Calculations on a neutral C interstitial in Hf8Ga2C3N3 [P-3m1] (48-atom cell) with r2SCAN yield a density of states within about 0.4 eV of the Fermi energy of 0.275 states/eV per atom.